Calculated properties

G₀W₀@r²SCAN (with r²SCAN's spin-orbit coupling added) run on SrSi6N8 (space group Imm2) finished: calculated lowest direct G₀W₀ quasiparticle gap including SOC = 5.65 eV, calculated G0W0+SOC direct–fundamental gap difference = 0.41 eV
r²SCAN+U run on Zn6Ni23FeO30 (space group Cm) finished: largest atomic magnetic moment = 3.41 μB, net magnetization = 0.13 T, energy advantage of parallel spin alignment over the best alternative arrangement = -82 meV per magnetic atom
DFT (PBEsol) run on strontium selenate (space group Ia-3d) finished: K0 = 45 GPa
band alignment in G0W0 (on r²SCAN's bands) run on (001)-oriented Cs4Li3MgSbTe3 surface (space group C2/m) finished: G₀W₀ ionisation potential (IP) = 2.95 eV, G0W0 electron affinity of the most stable surface = 0.01 eV
r²SCAN+rVV10 run on InAs3O9 (space group R-3m) finished: volume = 10.8 Å³ per atom
DFT (r2SCAN) run on wurtzite boron antimonide finished: modulus of rigidity = 94 GPa, Young's modulus (Y) = 217 GPa
DFT (r2SCAN) run on beta-lithium metatitanate (space group C2/c) finished: density = 3.46 g cm⁻³, formation energy with respect to competing phases = -56 meV/atom, cohesive energy = 5.60 eV per atom [experiment: density = 3.413 g/cm³ (β, ceramic, biphasic sample, nominal 20 mol% Li2TiO3 in Li4SiO4, XRD Rietveld refinement)]
DFT (r2SCAN) run on MgMnSc4Se8 (space group F-43m) finished: volume = 24.7 Å³ per atom
DFT (r2SCAN) run on KNa2Cu2AgP2 (space group P-3m1) finished: total magnetic moment per atom = 0.00 μB/atom
DFT (r2SCAN) run on LaCo2Al9 (space group I41/amd), (112) surface, no spin finished: surface energy = 1.23 J/m2
DFT (r2SCAN) run on (013)-oriented LiBaCuS2 surface (space group Fddd) finished: surface energy = 0.47 J/m2
BEEF-vdW, on RPBE's structures run on Ti2Ta3Ni13Te2 (space group P-4m2), (001) surface finished: H adsorption energy (BEEF-vdW) = -0.16 eV, S adsorption energy (BEEF-vdW) = 1.35 eV, E_ads(H) − E_ads(S) (BEEF-vdW) = -1.51 eV
DFT (r2SCAN) run on Zr3Ni4Sn3 (space group I-4m2) finished: density = 8.15 g cm⁻³, formation energy with respect to competing phases = 65 meV/atom, cohesive energy = 5.16 eV per atom, density of states at the Fermi level = 0.40 per eV per atom
r²SCAN+U run on Li2MnSc2O5 (space group C2/m), V_O^× finished: M_tot(with vacancy) − M_tot(pristine) = 0.00 μB
r²SCAN+U run on Mg3CdV4F16 (space group Imm2) finished: calculated SOC-corrected band gap = 1.93 eV
hybrid DFT (HSE06) run on NaNbSeS (space group P-6m2) finished: total magnetic moment per atom = 0.00 μB/atom
DFT (r2SCAN) run on (301)-oriented Mo3B2 surface (space group P4/mbm) finished: surface energy = 3.10 J/m2
r²SCAN+rVV10 run on Rb31Ga(BF4)2Br24Cl6 (space group R3m) finished: modulus of rigidity = 8 GPa, Young's modulus (Y) = 20 GPa
DFT (r2SCAN) run on ThCo3 (space group Pnma) finished: volume = 16.4 Å³ per atom
DFT (r2SCAN) run on PaGe2 (space group Fddd) (remark: the magnetic order is undecided) finished: largest atomic magnetic moment = 0.23 μB, net magnetization = 0.06 T, unsigned degree of spin polarisation at EF = 36 %, energy advantage of parallel spin alignment over the best alternative arrangement = 1 meV per magnetic atom
r²SCAN+rVV10 run on Ba2SrAgAsTe2 (space group P63/mmc) finished: modulus of rigidity = 25 GPa, Young's modulus (Y) = 63 GPa
DFT (r2SCAN) run on (10-11)-oriented Ta4CN3 surface (space group R3m) finished: surface energy = 2.64 J/m2
DFT (r2SCAN) run on CaBi2O6 (space group P-31m) finished: density = 6.94 g cm⁻³, formation energy with respect to competing phases = 28 meV/atom, cohesive energy = 4.11 eV per atom
BEEF-vdW run on Pt3Cd7 (space group Imm2), compare: mixture finished: BEEF-vdW formation energy = -0.244 eV per atom, BEEF-vdW ensemble spread in E_form = 0.075 eV per atom, uncertainty in the energy above the competing-phase mixture = 18 meV/atom, fraction of the ensemble in which it is lower in energy than the mixture of competing phases = 1 %